Simulation summary

Crystal, Space group, Case, Functional, Mean voltage of taking out all its Na [V]
monoclinic RuNiLaNaO₆, C2/c, element: Na, r2SCAN+U, 4.24